First-principles data

r²SCAN+rVV10 predicts that the reaction SiHCl3(g) → SiHCl2* + Cl* (dissociative adsorption; SiHCl2 goes to the Ge atom and Cl to the Si atom) at two bonded surface atoms (bare Si and bare Ge) on otherwise H-covered Si(110) (1.25 nm² cell) has a Si-Ge bond length of the newly formed bond in the product of 2.40 angstrom and a Cl-Si bond length of the newly formed bond in the product of 2.09 angstrom.